First-principles data

1. Au$_{3}$Cu$_{2}$In(010) surface (Cmmm, No. 65), 19.4 Å slab: r²SCAN+SOC density of electronic states g(E) within roughly 0.2 eV on either side of the Fermi level 0.305 states/eV per atom
2. Sc$_{3}$Rh$_{2}$Al(110) surface (P4/mmm, No. 123), 9.1 Å slab: HISS (remark: doubtful) density of electronic states g(E) within roughly 0.2 eV on either side of the Fermi level 0.518 states/eV per atom
3. HfAu$_{4}$Ga(100) surface (Cmmm, No. 65), 4.9 Å slab: r²SCAN+SOC density of electronic states g(E) within roughly 0.2 eV on either side of the Fermi level 0.613 states/eV per atom
4. LaPdGeN (P4/nmm): r²SCAN+SOC density of electronic states g(E) within roughly 0.2 eV on either side of the Fermi level 0.395 states/eV per atom
5. TaMoB(001) surface (Cmcm, No. 63), 7.9 Å slab: hybrid DFT (HSE06) density of electronic states g(E) within roughly 0.2 eV on either side of the Fermi level 0.427 states/eV per atom
6. Cu$_{2}$I$_{3}$(010) surface (Cc, No. 9), 6.1 Å slab: r²SCAN+SOC density of electronic states g(E) within roughly 0.2 eV on either side of the Fermi level 1.102 states/eV per atom
7. Mg$_{2}$Pd$_{2}$In$_{3}$ (C2/m, No. 12): MS1 density of electronic states g(E) within roughly 0.2 eV on either side of the Fermi level 0.270 states/eV per atom
8. Zr2TiSnTe8 (P2/m), sheet, 1 layer: DFT (LDA) density of electronic states g(E) within roughly 0.2 eV on either side of the Fermi level 0.300 states/eV per atom
9. MnP-type nickel germanide(110) surface, 4.3 Å slab: DFT (PBEsol) density of electronic states g(E) within roughly 0.2 eV on either side of the Fermi level 0.733 states/eV per atom
10. tetragonal yttrium dicarbide(001) surface, 12.3 Å slab: DFT (r2SCAN) density of electronic states g(E) within roughly 0.2 eV on either side of the Fermi level 0.274 states/eV per atom
11. AuAgSb (F-43m, No. 216): HSEsol density of electronic states g(E) within roughly 0.2 eV on either side of the Fermi level 0.300 states/eV per atom, average Fermi velocity 10.99 10⁵ m/s
12. Ni$_{2}$Zn$_{2}$Ge(10-10) surface (P-3m1, No. 164), 10.2 Å slab: r²SCAN+rVV10 density of electronic states g(E) within roughly 0.2 eV on either side of the Fermi level 0.411 states/eV per atom
13. Y$_{5}$AuCu$_{4}$(101) surface (P4/mmm, No. 123), 10.2 Å slab: N12 density of electronic states g(E) within roughly 0.2 eV on either side of the Fermi level 0.704 states/eV per atom
14. NbW4Mo (Cmm2), (100) surface, 9.5 Å film: HISS density of electronic states g(E) within roughly 0.2 eV on either side of the Fermi level 0.514 states/eV per atom
15. La2Rh2Pd (P4/mbm): hybrid DFT (HSE06) density of electronic states g(E) within roughly 0.2 eV on either side of the Fermi level 0.308 states/eV per atom
16. UMoC$_{2}$(010) surface (Pnma, No. 62), 7.9 Å slab: r²SCAN+D3(BJ)-ATM density of electronic states g(E) within roughly 0.2 eV on either side of the Fermi level 1.243 states/eV per atom
17. PdAgZn$_{2}$(110) surface (P4/mmm, No. 123), 8.0 Å slab: vdW-DF2 (remark: doubtful) density of electronic states g(E) within roughly 0.2 eV on either side of the Fermi level 0.321 states/eV per atom
18. RuIr5Ga4 (P4/mmm), (101) surface, 11.2 Å film: DFT (PBEsol) density of electronic states g(E) within roughly 0.2 eV on either side of the Fermi level 0.627 states/eV per atom
19. TaNiSi(10-10) surface (P-62m, No. 189), 15.9 Å slab: DFT (PBEsol) density of electronic states g(E) within roughly 0.2 eV on either side of the Fermi level 0.780 states/eV per atom
20. Sc$_{4}$HfAl$_{2}$(0001) surface (R-3m, No. 166), 21.8 Å slab: MS1 density of electronic states g(E) within roughly 0.2 eV on either side of the Fermi level 1.068 states/eV per atom
21. Ba3TcO6 (C2/m): DFT (r2SCAN) density of electronic states g(E) within roughly 0.2 eV on either side of the Fermi level 0.680 states/eV per atom
22. CoNi$_{2}$Zn(11-20) surface (R-3m, No. 166), 7.5 Å slab: hybrid DFT (HSE06) (remark: doubtful: the run may have ended in a false, metastable or unconverged electronic or spin state) density of electronic states g(E) within roughly 0.2 eV on either side of the Fermi level 0.261 states/eV per atom, spin polarization around the Fermi energy -4.93 %, maximum spin magnetic moment on a single atom 2.335 μB
23. Au$_{3}$Ag$_{4}$ (C2/m, No. 12): DFT (PBEsol) density of electronic states g(E) within roughly 0.2 eV on either side of the Fermi level 0.265 states/eV per atom
24. Hf$_{5}$Ru$_{4}$In(110) surface (P4/mmm, No. 123), 6.7 Å slab: hybrid DFT (HSE06) density of electronic states g(E) within roughly 0.2 eV on either side of the Fermi level 0.573 states/eV per atom
25. HfVO$_{4}$(001) surface (Pmmm, No. 47), 10.0 Å slab: DFT (PBEsol) density of electronic states g(E) within roughly 0.2 eV on either side of the Fermi level 0.323 states/eV per atom, spin polarization around the Fermi energy 100 %, maximum spin magnetic moment on a single atom 1.062 μB
26. Ba$_{2}$PtCuZn$_{6}$ (R-3m, No. 166): HSE12s density of electronic states g(E) within roughly 0.2 eV on either side of the Fermi level 0.484 states/eV per atom
27. MgYAuCu(110) surface (F-43m, No. 216), 4.7 Å slab: hybrid DFT (HSE06) density of electronic states g(E) within roughly 0.2 eV on either side of the Fermi level 0.717 states/eV per atom
28. Sn$_{3}$GeSi$_{2}$ (Cm, No. 8): DFT (PBEsol) density of electronic states g(E) within roughly 0.2 eV on either side of the Fermi level 0.067 states/eV per atom, VRH shear modulus G 34.51 GPa, isotropic Young's modulus in the Voigt–Reuss–Hill (VRH) scheme 86.27 GPa, ν (Hill average) 0.250, calculated Vickers hardness (empirical relation) 5.211 GPa, isotropic aggregate V$_{P}$ 4.584 km/s
29. Nb$_{8}$Rh(110) surface (I4/mmm, No. 139), 6.8 Å slab: r²SCAN+rVV10 density of electronic states g(E) within roughly 0.2 eV on either side of the Fermi level 1.101 states/eV per atom
30. CaLa5Au6 (Immm), (001) surface, 15.7 Å film: MS1 (remark: doubtful) density of electronic states g(E) within roughly 0.2 eV on either side of the Fermi level 0.706 states/eV per atom
31. V$_{2}$TaNb$_{2}$C$_{5}$ (C2/m, No. 12): SG4 density of electronic states g(E) within roughly 0.2 eV on either side of the Fermi level 0.360 states/eV per atom
32. CaBi (P6$_{3}$/mmc, No. 194): DFT (PBEsol) density of electronic states g(E) within roughly 0.2 eV on either side of the Fermi level 0.342 states/eV per atom, average Fermi velocity 7.720 10⁵ m/s